NbCu2Al in Fm-3m was studied in PBEsol, where its lowest zone-center optical phonon frequency (negative if imaginary) equals 144.5 cm⁻¹.

Within PBEsol, Cd4SeSTe2 in Aem2 is found to have a lowest zone-center optical phonon frequency (negative if imaginary) of 30.15 cm⁻¹.

rhombohedral BaNiTe₂O₈ in R3̄, rhombohedral was studied in SevenNet-0 (machine-learned potential), where its lowest zone-center optical phonon frequency (negative if imaginary) equals 57.05 cm⁻¹.

monoclinic C₆H₄N₂Se in P2₁/c, monoclinic (under 3 GPa) was studied in HSE06+D3(BJ), where its lowest zone-center optical phonon frequency (negative if imaginary) equals 40.01 cm⁻¹.

Within PET-OMAD-S (machine-learned potential), orthorhombic TiMoRuIr₅ in Pmm2, orthorhombic is found to have a lowest zone-center optical phonon frequency (negative if imaginary) of 114.5 cm⁻¹.

rhombohedral Co₃Ga₂Zn₂ in R3̄m, rhombohedral was studied in PET-OMat-S (machine-learned potential), where its lowest zone-center optical phonon frequency (negative if imaginary) equals 96.28 cm⁻¹.

cubic TiMoMn₄ in F4̄3m, cubic was studied in MACE-MPA-0 (machine-learned potential), where its lowest zone-center optical phonon frequency (negative if imaginary) equals 76.35 cm⁻¹.

Within LDA, tetragonal TlLiHgTe₂ in I4̄m2, tetragonal is found to have a lowest zone-center optical phonon frequency (negative if imaginary) of 23.08 cm⁻¹.

Within PBEsol, trigonal CdGeTeO₆ in P312, trigonal is found to have a lowest zone-center optical phonon frequency (negative if imaginary) of 123.8 cm⁻¹, an average ε_∞ of 4.181, a directionally averaged long-wavelength refractive index of 2.045 and a birefringence Δn (n_e − n_o) of -0.151.

Within SevenNet-0 (machine-learned potential), triclinic Ba₂BiNbO₆ in P1̄, triclinic is found to have a lowest zone-center optical phonon frequency (negative if imaginary) of 36.62 cm⁻¹.

tetragonal BaAl₄ in I4/mmm, tetragonal (+1.5% biaxial strain parallel to (001), zero out-of-plane strain) was studied in r²SCAN, where its lowest zone-center optical phonon frequency (negative if imaginary) equals 64.44 cm⁻¹.

Pd9InSn2 in P4/mmm was studied in PET-OMat-S (machine-learned potential), where its lowest zone-center optical phonon frequency (negative if imaginary) equals 60.96 cm⁻¹.

Within PBEsol, ZrFeRhGa in F-43m is found to have a lowest zone-center optical phonon frequency (negative if imaginary) of 193.0 cm⁻¹.

Within PET-OMat-S (machine-learned potential), tetragonal WCu₈ in I4/mmm, tetragonal is found to have a lowest zone-center optical phonon frequency (negative if imaginary) of -63.87 cm⁻¹.

Within SevenNet-0 (machine-learned potential), orthorhombic PbGe₃S₄ in Pmmm, orthorhombic is found to have a lowest zone-center optical phonon frequency (negative if imaginary) of -194.2 cm⁻¹.

Within rVV10, tetragonal MnCoCd₂ in P4/mmm, tetragonal is found to have a lowest zone-center optical phonon frequency (negative if imaginary) of 96.49 cm⁻¹.

Within r2SCAN+D3(BJ), triclinic C₁₆H₂₀S₂ in P1̄, triclinic (under 1 GPa) is found to have a lowest zone-center optical phonon frequency (negative if imaginary) of 57.77 cm⁻¹.

Within r²SCAN, tetragonal FePt₆Cu in P4/mmm, tetragonal is found to have a lowest zone-center optical phonon frequency (negative if imaginary) of 78.55 cm⁻¹.

Within r2SCAN+D3(BJ), monoclinic C₂As₂O₆S₂ in C2/c, monoclinic (under 6 GPa) is found to have a lowest zone-center optical phonon frequency (negative if imaginary) of 34.46 cm⁻¹.

Within MACE-MPA-0 (machine-learned potential), cubic NaBa₂O₆Br in Fm3̄m, cubic is found to have a lowest zone-center optical phonon frequency (negative if imaginary) of 112.8 cm⁻¹.

Within PBEsol, orthorhombic CsAlTe₂ in Ama2, orthorhombic is found to have a lowest zone-center optical phonon frequency (negative if imaginary) of 20.40 cm⁻¹.

Within EAM (force field), tetragonal MoFe₂Pt₃ in P4/mmm, tetragonal is found to have a lowest zone-center optical phonon frequency (negative if imaginary) of 54.87 cm⁻¹.

Within EAM (force field), TiTa2Mo4 in C2/m is found to have a lowest zone-center optical phonon frequency (negative if imaginary) of 110.1 cm⁻¹.

Within PET-OMat-S (machine-learned potential), tetragonal Cu₂MnGeSe₄ in I4̄2m, tetragonal is found to have a lowest zone-center optical phonon frequency (negative if imaginary) of 58.74 cm⁻¹.